Calculated properties

compound & space group & system & theory & remark & result \\
\hline
gaseous Zr(NMe2)2(OH)2 & - & - & PBE0-D3(BJ) & - & magnitude of the dipole moment 0.21 D; energy of the highest-lying occupied molecular orbital -5.78 eV; calculated frontier orbital energy gap 5.42 eV; E_ZPE 491.2 kJ/mol; S° at T = 298 K 525 J/(mol K); wavenumber of the strongest IR-active mode in the harmonic approximation 2967 cm⁻¹ \\
orthorhombic YPdSn & Pnma, orthorhombic & crystal structure from r2SCAN, cell edges b, a, c in order of increasing length & HSE06 + Boltzmann transport with a constant mean free path & the same calculation in r2SCAN missed its lab check & 1/(e·abs(mean RH)) at 295 K 2.13 ×10²² cm⁻³; Hall mobility at 295 K normalized to a 1 nm mean free path 1.54 cm²/Vs \\
ZnInGaO4 & R3m & Cr on Zn's site & DD-RSH-CAM & this method missed its lab check on levels & ZPL energy for hole capture by the +1 charge state 2.28 eV; lattice relaxation energy for hole capture by the +1 charge state 1.46 eV; mean phonon energy ħω for hole capture at q = +1 68 meV; HR factor S, lower limit (h⁺ capture, charge state +1) 21.6; classical activation energy for non-radiative capture of a hole by the defect with charge +1 0.11 eV; PL peak position for radiative hole capture by the +1 charge state 0.82 eV \\
Al,Sc-codoped polar orthorhombic (Pca2_1) HfO2 with Al on 6.25% and Sc on 6.25% of the cation sites and compensating vacancies on 3.12% of the O sites & - & all stresses relaxed to zero, one SQS model Hf28Al2Sc2O62, homogeneous (not domain-wall) switching with polar and spacer layers swapped & r2SCAN+rVV10 & - & transition-state cell volume normalized per cation site 32.95 Å3; calculated energy band gap (at the transition state) 4.55 eV \\
the reaction Ru(CH3C(CH)C(CH2)CH3)* → Ru* + CH3C(CH)C(CH2)CH3* on Ru/Si-terminated CsCl-type RuSi(110) & - & - & optB88-vdW//rev-vdW-DF2 & this method puts whole depositions too far uphill & reaction energy with each species adsorbed separately 0.90 eV \\
clean W(110) surface after uptake of 21.2 O atoms/nm² & - & reaction H2O(g) → O(surface) + H2(g), lateral cell area of 0.85 nm² & r2SCAN+rVV10 & this method missed its lab check; a rebuilt layer, which a real surface needn't reach; this coverage is unstable against its neighbours, or a lower structure was missed & cumulative average reaction energy up to this coverage, starting from zero -1.17 eV \\
polar orthorhombic Hf0.5Zr0.5O2 (space group 29) with cation-site Fe at 6.25% and compensating O vacancies on 1.56% of the O sublattice & - & fully relaxed, single Hf15Zr15Fe2O63 SQS & r2SCAN+rVV10 & - & average Bader charge of Fe 1.86 e; average Bader charge of Hf 2.73 e; average Bader charge of Zr 2.69 e; average Bader charge of O -1.35 e \\
monoclinic hafnium(IV) oxide & P2_1/c, monoclinic & iridium on the hafnium site (IrHf), overall spin moment 0 μB when the defect charge is +1, 1 μB when it is 0 & DFT-HSE06 & the spin is unsure; a lower electronic state was found; such barriers missed their lab check, and real ones can be far lower & Marcus activation energy for electron capture by the defect in charge state +1 1.24 eV \\
Si-N cleavage reaction in the SiN_x wet etch by aqueous HF (model cluster SiF3-NHSi(OH)3) & - & microsolvated by 3 extra waters, 1 mol/L etchant, associative route & ωB97M-V/C-PCM//B3LYP-D4 & this method missed its lab check; ωB97M-V's Si-N barriers are far below those from measured etch rates & largest free energy barrier at 25 °C measured from the reactants or any preceding minimum 34.5 kJ/mol; log10 of the per-bond transition state theory rate in s⁻¹ at 25 °C in 1 M etchant 6.7 \\
Mo-site Al in the Mo(110)/a-SiO2/Mo(110) junction enriched in O by 1.8 atoms/nm² & - & electrode surface layer at interface 1, local coordination 6×Mo + 2×O, areal concentration 8.9×10¹³ cm⁻² & DFT-HSE06 & one site in one model & Bader charge on Al 1.45 e \\
the reaction CH3NH2* → CH3NH* + H* on Al-terminated Al3Ti(110) & - & - & optB88-vdW//rev-vdW-DF2 & not checked against measurements & reaction energy with each species adsorbed separately -0.34 eV \\
amorphous multicomponent oxide with In, Ga and Zn cations in a mole ratio of 4:1:1 & - & In atom (neighbours O at 2.12, 2.14, 2.15, 2.19 and 2.21 Å; H at 1.95 Å; nearest metal Ga at 3.09 Å; 1.95 Å from the defect) at an O vacancy holding one H (charge +1; as H on metal; the missing O was bonded to 3 In and 1 Ga; nearest metals In at 2.2 Å, In at 2.3 Å, Zn at 2.8 Å, In at 2.8 Å and Ga at 3.3 Å) & DFT-r2SCAN & not checked against measurements; a learned potential made the glass; without the cell's charged background, about 0.2 eV higher per unit of positive charge; with the core hole its sign may differ & initial-state In 1s binding energy relative to the average for indium in the defect-free film 0.05 eV; initial-state In 1s core-level shift (CLS) from the same atom's binding energy in the pristine structure 0.17 eV \\
GaN (gallium mononitride) & - & vacancy-silicon pair (VGa–SiGa), charge 0, spin 1, about C1 symmetry, nucleus: Ga with 4 N at 1.93 to 1.95 Å, 3.89 Å from the atom with the most spin, mean of 2 alike & r2SCAN on HSE06 geometries & the ground state is unsure & ⁶⁹Ga quadrupole coupling constant 11.3 MHz; ∫(ρ↑ − ρ↓) dV over the atom's Voronoi cell -0.006 electrons \\
beta-trisilicon tetranitride & P6_3/m, hexagonal & iron on the silicon site (FeSi), charge -1, spin 5/2, about Cs symmetry, nucleus: N with 2 Si at 1.68 Å and 1 Fe at 1.89 Å, 1.89 Å from the atom with the most spin, mean of 2 alike & r2SCAN on HSE06 geometries & - & ¹⁴N NQCC -1.13 MHz; ∫(ρ↑ − ρ↓) dV over the atom's Voronoi cell 0.184 electrons \\
defect of charge +2 consisting of holes self-trapped as a peroxide in an amorphous oxide of indium, gallium and zinc in the atomic ratio 2:3:1 & - & on atoms no more than a few Å from an O site at the VB top that originally had Zn–O bonds of 1.90 and 1.92 Å and one In–O bond of 2.07 Å & DD-PBE0 & a learned potential made the glass; not checked against measurements, and a related check on crystals missed; a single hole may be bound too weakly; one site in one model & correlation energy U including structural relaxation -0.64 eV \\
clean C54-TiSi2(001) surface & - & reaction C3H9Si* + H2O → C3H10OSi + H* at a full inhibitor layer of (dimethylamino)trimethylsilane (bound by SiMe3(NMe2) → SiC3H9* + C2H6N*; 1.3 per nm²), lateral cell area: 1.57 nm² & r2SCAN+rVV10 & this method missed its lab check on layers' densities and losses; the slab has a lower form & overall reaction energy, separated reactants to separated products -0.41 eV \\
vapor-phase Ti(SiH3)4 splitting into neutral Ti(SiH3)3 and SiH3 fragments & - & - & PBE0-D3(BJ)//ωB97X-D3(BJ) & not checked against measurements & BDE(0 K) 1.64 eV \\
Pca2₁ HfO2 with Lu on 6.25% and Nb on 6.25% of the cation sites & - & fully relaxed, single Hf28Lu2Nb2O64 SQS & r2SCAN+rVV10 & - & volume per cation site 33.19 Å3; avg. polar displacement of anions vs. ideal fluorite lattice sites 0.286 angstrom \\
Sb + Lu system (two neutral atoms in free space) & - & head-on impact, CM-frame energies, lowest electronic state obtained & scalar-relativistic ωB97M-V & not checked against measurements & distance of closest approach r0 at E = 1 eV 2.103 angstrom; distance of closest approach r0 at E = 3 eV 2.000 angstrom; distance of closest approach r0 at E = 10 eV 1.794 angstrom; distance of closest approach r0 at E = 30 eV 1.540 angstrom; distance of closest approach r0 at E = 100 eV 1.246 angstrom; distance of closest approach r0 at E = 300 eV 0.981 angstrom \\
gaseous ReBr⁺ & - & sextet, cation of: rhenium monobromide & ωB97X-D3(BJ) & - & zero-point vibrational energy (ZPVE) 0.020 eV; harm. freq. 320 cm⁻¹ \\
decomposition of chemisorbed or physisorbed CH3N(CH2)CH2 to surface-bound CH3N(CH)CH2 and H on Al/Ir-terminated IrAl(110) & - & - & harmonic transition-state theory on optB88-vdW//rev-vdW-DF2 & the same calculation in rev-vdW-DF2 missed its lab check on barriers & decadic logarithm of the forward rate coefficient in s⁻¹ at 200 °C 3.5; decadic logarithm of the forward rate coefficient in s⁻¹ at 300 °C 5.2; decadic logarithm of the forward rate coefficient in s⁻¹ at 400 °C 6.4; common logarithm of the rate constant of the back reaction in s⁻¹ per site, at 300 °C and unit coverages 1.4 \\
unsupported (101) nanosheet comprising 4 cationic layers of orthorhombic Pca21-Hf0.5Zr0.5O2 & - & c as the polar axis, Hf layers alternating with Zr layers, 37 Å² surface cell with 3 H2O added to each side and 1 H⁺ removed from the positive side and placed on the negative side & r2SCAN+rVV10 & not checked against measurements; sensitive to the arrangement of H; the k-mesh can miss a band edge & E_vac − E_CBM(bulk) at the positive polar face 2.30 eV; electron affinity from the bulk CBM at the negative polar surface 1.17 eV \\
SiH2Cl(ads) on Rh(211) & - & - & rev-vdW-DF2 & a bond is so stretched that an adsorbate may be little more than its pieces; some starts fell apart, so it may be short-lived & minimum adsorbate–surface Si–Rh distance 2.29 angstrom; minimum adsorbate–surface H–Rh distance 1.64 angstrom; minimum adsorbate–surface Cl–Rh distance 2.45 angstrom; Si-H bond length of the adsorbed species 1.49 angstrom; Si-Cl bond length of the adsorbed species 2.23 angstrom \\
AbA-BcB-stacked parallel H-MoTe2 bilayer & - & under -4% biaxial strain, stacking listed bottom to top, anions in uppercase & rev-vdW-DF2 with spin-orbit coupling & not checked against measurements & energy spacing between the highest and second-highest valence bands at K 47 meV; site-averaged interlayer electrostatic potential difference φ_upper − φ_lower -33.0 mV \\
Ag grown pseudomorphically on Al(110) & - & - & r2SCAN+rVV10 & this method missed its lab check on wetting & formation energy per atom of monolayer 1 relative to the unstrained bulk metal (negative = wetting) -0.06 eV; formation energy per atom of monolayer 2 relative to the unstrained bulk metal 0.14 eV; formation energy per atom of monolayer 3 relative to the unstrained bulk metal 0.01 eV; change in surface energy on adding the first monolayer, relative to the bulk metal -0.08 J/m²; mean adatom binding energy in the first ML, gas-phase atom reference (positive = bound) 3.23 eV; energy of the substrate-capped first monolayer relative to the uncapped overlayer, per film atom 0.12 eV \\
amorphous In-Ga-Zn oxide (In:Ga:Zn = 1:3:2) & - & In atom (bonded to 6 O; to 5 O without the defect; 2.71 Å from the defect) at interstitial H (charge +1; as a hydroxyl; nearest metals Zn at 2.4 Å, Zn at 2.5 Å, In at 2.6 Å, Ga at 2.6 Å and In at 2.7 Å) & LAK on r2SCAN geometries & such values missed their lab check, which had only other elements; a learned potential made the glass & ¹¹⁵In NQCC (C_Q) -304 MHz \\
wurtzite AlN & P63mc & W on Al's site, charge +1, 2 unpaired electrons, no free-carrier scattering, 1e20 defects/cm³ & r2SCAN + T-matrix and Boltzmann transport & this method missed its lab check on dopants that give free carriers; the defect's scattering is probably a little low; leaves out scattering by the defect's spin or reorientation & avg. phonon-defect relaxation rate 1/τ_def (f = 2 THz) 67 ns⁻¹; avg. phonon-defect relaxation rate 1/τ_def (f = 3 THz) 180 ns⁻¹; avg. phonon-defect relaxation rate 1/τ_def (f = 4 THz) 300 ns⁻¹; avg. phonon-defect relaxation rate 1/τ_def (f = 6 THz) 82 ns⁻¹; avg. phonon-defect relaxation rate 1/τ_def (f = 8 THz) 88 ns⁻¹; avg. phonon-defect relaxation rate 1/τ_def (f = 12 THz) 90 ns⁻¹ \\
amorphous multicomponent oxide with In, Ga and Zn cations in a mole ratio of 1:2:1 & - & Zn atom (neighbours O at 1.87, 1.92, 2.08 and 2.44 Å; nearest metal Ga at 3.10 Å; 2.49 Å from the defect) at an O vacancy (charge +2; the missing O was bonded to 1 In, 2 Ga and 1 Zn; nearest metals Ga at 2.4 Å, Zn at 2.5 Å, In at 2.5 Å, Ga at 2.8 Å and Ga at 3.6 Å) & HSE06 on r2SCAN geometries & such values missed their lab check; a learned potential made the glass; the sign means little, as η is near 1 & C_Q(⁶⁷Zn) -39.2 MHz; EFG asymmetry parameter η 0.93 \\
non-crystalline SiO2 with 4.1 surface OH groups per square nanometer & - & reaction O-H* + BuCHCH2 → O-(BuCHCH2·H)* (BuCHCH2 = 1-hexene), lateral cell area: 1.45 nm² & optB88-vdW//r2SCAN+rVV10 & not checked against measurements; one patch of a glass that a learned potential made; the slab has a lower form & reaction energy from the separated reactants to the adsorbed products, with the surface annealed -1.33 eV \\
rock salt Al0.75Sc0.25N with Y on 12.5% of the cation sites & - & stress-free, one quasi-random Al30Sc12Y6N48 cell & r2SCAN+rVV10 & this method missed its lab check & energy above the wurtzite phase 178.6 meV per formula unit \\
zinc-blende ZnS & F-43m, cubic & chlorine on the sulfur site (ClS), lowest-energy structure taken separately for each charge & DFT-HSE06 & not checked against measurements & isotropic elastic dipole in charge state +1 with the Fermi level at the VBM (positive for lattice expansion) 4.1 eV \\
(01-12) facet of InF3 & - & ligand transfer F* + Hacac → acac* + HF, which hands acac to a top In atom (originally bonded to 6 F), lateral cell area of 1.17 nm² & rev-vdW-DF2//r2SCAN+rVV10 & r2SCAN+rVV10 missed its lab check on barriers; the barrier may be largely the molecule's release from another site; the product has a lower form & maximum energy climb along the path through desorption, from any state to a later one 1.35 eV \\